Simulation summary

Compound	Case	Functional	Remark	Result
LaAlO3 perovskite	(001) film at -2% biaxial strain, space group I4/mcm	DFT (LDA)	not checked against measurements	energy cost of straining the stress-free cell 43.8 meV per formula unit; ⟨σ_∥⟩ (tension positive) -7.7 GPa
CaTiO3 perovskite	(001) film at 0% biaxial strain, space group Pnma	DFT-PBEsol	not checked against measurements	energy cost of straining the stress-free cell 0.0 meV per formula unit; ⟨σ_∥⟩ (tension positive) 0.2 GPa
perovskite SrTiO3 with 1 Ti replaced by Zr in a supercell of 4 formula units	(001) film at -2% biaxial strain, space group P4	r²SCAN+rVV10	not checked against measurements; for one orientation of the dopants	energy cost of straining the stress-free cell 22.2 meV per formula unit; ⟨σ_∥⟩ (tension positive) -4.4 GPa
rutile TiO2	(101) film at 0% biaxial strain, space group P42/mnm	r²SCAN+rVV10	not checked against measurements	energy cost of straining the stress-free cell 0.0 meV per formula unit; ⟨σ_∥⟩ (tension positive) 0.0 GPa
Al-substituted rutile TiO2 (16-f.u. supercell, 2 Al_Ti, 1 oxygen vacancy)	lowest arrangement found, (110) film strained 50% of the way to the lattice of IrO2, space group Cm	DFT (LDA)	not checked against measurements; the rutile cell can't hold a distortion that may lower it; for one orientation of the dopants	energy cost of straining the stress-free cell 46.3 meV per formula unit; ⟨σ_∥⟩ (tension positive) 6.2 GPa; in-plane strain ε_a imposed through the basal lattice constant (tensile > 0) -1.06 %; ε_in-plane imposed through lattice constant c (tensile strain positive) 3.90 %
anatase TiO2 with 2 Al for Ti and 1 O vacancy in 8 formula units	lowest arrangement found, (001) film at -2% biaxial strain, space group P1	r²SCAN+rVV10	not checked against measurements; the anatase cell is partly reconstructed; functionals give different forms of the anatase cell	energy cost of straining the stress-free cell -2.1 meV per formula unit; ⟨σ_∥⟩ (tension positive) -0.9 GPa
MgO (halite structure)	(001) film clamped to the lattice of NbN, space group I4/mmm	r²SCAN+rVV10	not checked against measurements	energy cost of straining the stress-free cell 93.3 meV per formula unit; ⟨σ_∥⟩ (tension positive) 13.7 GPa; biaxial epitaxial strain η (negative = compressive, positive = tensile) 5.20 %
rutile-type TiO2	(110) film strained 25% of the way to the lattice of MoO2, space group Imma	DFT (LDA)	not checked against measurements	energy cost of straining the stress-free cell 11.8 meV per formula unit; ⟨σ_∥⟩ (tension positive) -0.2 GPa; in-plane strain ε_a imposed through the basal lattice constant (tensile > 0) 1.44 %; ε_in-plane imposed through lattice constant c (tensile strain positive) -1.38 %
SrZrO3 perovskite	(111) film at +2% biaxial strain, space group P21/c	r²SCAN+rVV10	not checked against measurements	energy cost of straining the stress-free cell 45.3 meV per formula unit; ⟨σ_∥⟩ (tension positive) 5.4 GPa
rutile-type TiO2	(100) film strained 50% of the way to the lattice of SnO2, space group Pnn2	r²SCAN+rVV10	not checked against measurements	energy cost of straining the stress-free cell 72.9 meV per formula unit; ⟨σ_∥⟩ (tension positive) 9.3 GPa; in-plane strain ε_a imposed through the basal lattice constant (tensile > 0) 1.78 %; ε_in-plane imposed through lattice constant c (tensile strain positive) 4.24 %
zirconium-alloyed rutile TiO2 containing 1 Zr in place of Ti per 8 formula units	(110) film clamped to the lattice of MoO2, space group Cm	DFT (LDA)	not checked against measurements; for one orientation of the dopants	energy cost of straining the stress-free cell 217.6 meV per formula unit; ⟨σ_∥⟩ (tension positive) -12.7 GPa; in-plane strain ε_a imposed through the basal lattice constant (tensile > 0) 4.90 %; ε_in-plane imposed through lattice constant c (tensile strain positive) -6.83 %
Sc-substituted rutile TiO2 (8-f.u. supercell, 2 Sc_Ti, 1 oxygen vacancy)	lowest arrangement found, (110) film clamped to the lattice of RuO2, space group Imm2	r²SCAN+rVV10	not checked against measurements; for one orientation of the dopants	energy cost of straining the stress-free cell 53.4 meV per formula unit; ⟨σ_∥⟩ (tension positive) -6.6 GPa; in-plane strain ε_a imposed through the basal lattice constant (tensile > 0) -3.69 %; ε_in-plane imposed through lattice constant c (tensile strain positive) 1.68 %
LaLuO3 perovskite	(001) film at +3% biaxial strain, space group P21/m	DFT-PBEsol	not checked against measurements	energy cost of straining the stress-free cell 97.4 meV per formula unit; ⟨σ_∥⟩ (tension positive) 7.1 GPa
perovskite SrTiO3 with 4 Sr replaced by Ba in a supercell of 8 formula units	one quasi-random cell, (001) film clamped to the lattice of SrVO3, space group P42mc	DFT-PBEsol	not checked against measurements; for one orientation of the dopants	energy cost of straining the stress-free cell 92.5 meV per formula unit; ⟨σ_∥⟩ (tension positive) -7.3 GPa; biaxial epitaxial strain η (negative = compressive, positive = tensile) -3.31 %
perovskite SrTiO3 with 1 Sr replaced by Ba in a supercell of 4 formula units	(001) film at -2% biaxial strain, space group Cmm2	r²SCAN+rVV10	not checked against measurements; for one orientation of the dopants; its symmetry isn't settled	energy cost of straining the stress-free cell 45.7 meV per formula unit; ⟨σ_∥⟩ (tension positive) -6.6 GPa
Ruddlesden-Popper phase Ba2HfO4	(001) film at +2% biaxial strain, space group P42/ncm	DFT (LDA)	not checked against measurements; functionals give different space groups	energy cost of straining the stress-free cell 71.7 meV per formula unit; ⟨σ_∥⟩ (tension positive) 4.8 GPa